First-principles data

RbGe (No. 142)
functional: r2SCAN shifted to the HSE06 gap
calculated onset above band gap: 0.30 eV
onset of direct absorption at 10 per μm: 2.03 eV
direct absorption at 589 nm: 15 per μm
efficiency of an ideal solar cell 0.5 μm thick by direct absorption: 21.7 %

K2PuI4Cl2 (No. 12)
functional: r2SCAN+rVV10 shifted to the HSE06 gap
calculated onset above band gap: 0.27 eV
onset of direct absorption at 10 per μm: 2.36 eV
direct absorption at 589 nm: 7.1 per μm
efficiency of an ideal solar cell 0.5 μm thick by direct absorption: 23.7 %

Dy2GeTaN5 (No. 36)
functional: r2SCAN shifted to the HSE06 gap
remark: 4f levels left out
calculated onset above band gap: 0.52 eV
onset of direct absorption at 10 per μm: 2.71 eV
direct absorption at 589 nm: 4.8 per μm
efficiency of an ideal solar cell 0.5 μm thick by direct absorption: 19.9 %

K2OsF6 (P-3m1)
functional: r2SCAN shifted to the HSE06 gap
calculated onset above band gap: 0.05 eV
onset of direct absorption at 10 per μm: 6.77 eV
direct absorption at 589 nm: 0.00 per μm
efficiency of an ideal solar cell 0.5 μm thick by direct absorption: 3.2 %

RbLiAg2Br4 (No. 23)
functional: r2SCAN+rVV10 shifted to the HSE06 gap
calculated onset above band gap: 1.25 eV
onset of direct absorption at 10 per μm: 4.34 eV
direct absorption at 589 nm: 0.00 per μm
efficiency of an ideal solar cell 0.5 μm thick by direct absorption: 0.3 %

RbCe2Cl6 (No. 15)
functional: r2SCAN+U shifted to the HSE06 gap
calculated onset above band gap: 0.22 eV
onset of direct absorption at 10 per μm: 1.16 eV
direct absorption at 589 nm: 3.3 per μm
efficiency of an ideal solar cell 0.5 μm thick by direct absorption: 23.6 %

SrPdO2 (No. 63)
functional: r2SCAN shifted to the HSE06 gap
calculated onset above band gap: 0.43 eV
onset of direct absorption at 10 per μm: 3.92 eV
direct absorption at 589 nm: 0.00 per μm
efficiency of an ideal solar cell 0.5 μm thick by direct absorption: 5.2 %

CaTiTa(PO4)3 (No. 161)
functional: r2SCAN+U shifted to the HSE06 gap
calculated onset above band gap: 0.02 eV
onset of direct absorption at 10 per μm: 3.79 eV
direct absorption at 589 nm: 2.0 per μm
efficiency of an ideal solar cell 0.5 μm thick by direct absorption: 13.4 %

C24H24I2S2Si2 (No. 2)
functional: r2SCAN+rVV10 shifted to the HSE06 gap
calculated onset above band gap: 0.19 eV
onset of direct absorption at 10 per μm: 1.98 eV
efficiency of an ideal solar cell 0.5 μm thick by direct absorption: 10.2 %

AgBiTe2 (No. 62)
functional: r2SCAN+rVV10 shifted to the HSE06 gap
calculated onset above band gap: 0.39 eV
onset of direct absorption at 10 per μm: 1.66 eV
direct absorption at 589 nm: 37 per μm
efficiency of an ideal solar cell 0.5 μm thick by direct absorption: 22.1 %

LaMoO4 (C2/c)
functional: r2SCAN+U shifted to the HSE06 gap
calculated onset above band gap: 0.72 eV
onset of direct absorption at 10 per μm: 3.97 eV
direct absorption at 589 nm: 0.32 per μm
efficiency of an ideal solar cell 0.5 μm thick by direct absorption: 10.2 %

NaRuO3 (No. 148)
functional: r2SCAN shifted to the HSE06 gap
calculated onset above band gap: 0.07 eV
onset of direct absorption at 10 per μm: 2.73 eV
direct absorption at 589 nm: 0.00 per μm
efficiency of an ideal solar cell 0.5 μm thick by direct absorption: 14.5 %

KTlIn2Te4 (No. 97)
functional: r2SCAN+rVV10 shifted to the HSE06 gap
calculated onset above band gap: 0.20 eV
onset of direct absorption at 10 per μm: 2.47 eV
direct absorption at 589 nm: 1.8 per μm
efficiency of an ideal solar cell 0.5 μm thick by direct absorption: 18.9 %

K2BiSbS4 (No. 10)
functional: r2SCAN shifted to the HSE06 gap + SOC
calculated onset above band gap: 0.57 eV
onset of direct absorption at 10 per μm: 2.61 eV
direct absorption at 589 nm: 4.7 per μm
efficiency of an ideal solar cell 0.5 μm thick by direct absorption: 16.6 %

Ti2Ni2AlBi (No. 122)
functional: r2SCAN shifted to the HSE06 gap
calculated onset above band gap: 0.34 eV
onset of direct absorption at 10 per μm: 1.37 eV
direct absorption at 589 nm: 61 per μm
efficiency of an ideal solar cell 0.5 μm thick by direct absorption: 17.0 %

Ag3BrCl4 (No. 9)
functional: r2SCAN+rVV10 shifted to the HSE06 gap
calculated onset above band gap: 0.01 eV
onset of direct absorption at 10 per μm: 0.53 eV
direct absorption at 589 nm: 27 per μm
efficiency of an ideal solar cell 0.5 μm thick by direct absorption: 14.2 %

Rb3UTe4 (No. 13)
functional: r2SCAN+rVV10 shifted to the HSE06 gap
calculated onset above band gap: 0.13 eV
onset of direct absorption at 10 per μm: 1.59 eV
direct absorption at 589 nm: 22 per μm
efficiency of an ideal solar cell 0.5 μm thick by direct absorption: 29.5 %

Tl4ICl3 (Cmmm)
functional: r2SCAN+rVV10 shifted to the HSE06 gap
calculated onset above band gap: 0.35 eV
onset of direct absorption at 10 per μm: 3.82 eV
direct absorption at 589 nm: 0.00 per μm
efficiency of an ideal solar cell 0.5 μm thick by direct absorption: 5.5 %

Mg4MnN4 (P-1)
functional: r2SCAN shifted to the HSE06 gap
calculated onset above band gap: 0.03 eV
onset of direct absorption at 10 per μm: 1.63 eV
direct absorption at 589 nm: 12 per μm
efficiency of an ideal solar cell 0.5 μm thick by direct absorption: 30.8 %

CsLaHgTe3 (No. 63)
functional: r2SCAN+rVV10 shifted to the HSE06 gap
calculated onset above band gap: 0.16 eV
onset of direct absorption at 10 per μm: 2.78 eV
direct absorption at 589 nm: 2.6 per μm
efficiency of an ideal solar cell 0.5 μm thick by direct absorption: 22.4 %

Y4MnSe7 (No. 8)
functional: r2SCAN+rVV10 shifted to the HSE06 gap
calculated onset above band gap: 0.79 eV
onset of direct absorption at 10 per μm: 3.11 eV
direct absorption at 589 nm: 0.82 per μm
efficiency of an ideal solar cell 0.5 μm thick by direct absorption: 13.2 %

Ba2PbAmO6 (P-1)
functional: r2SCAN shifted to the HSE06 gap
calculated onset above band gap: 0.27 eV
onset of direct absorption at 10 per μm: 2.24 eV
direct absorption at 589 nm: 0.00 per μm
efficiency of an ideal solar cell 0.5 μm thick by direct absorption: 15.3 %

Cu3VTe3S (No. 160)
functional: r2SCAN shifted to the HSE06 gap
calculated onset above band gap: 0.64 eV
onset of direct absorption at 10 per μm: 1.88 eV
direct absorption at 589 nm: 36 per μm
efficiency of an ideal solar cell 0.5 μm thick by direct absorption: 16.2 %

Ba2PrInSe5 (Cmc21)
functional: r2SCAN+rVV10 shifted to the HSE06 gap
remark: 4f levels left out
calculated onset above band gap: 0.16 eV
onset of direct absorption at 10 per μm: 3.28 eV
direct absorption at 589 nm: 1.5 per μm
efficiency of an ideal solar cell 0.5 μm thick by direct absorption: 20.3 %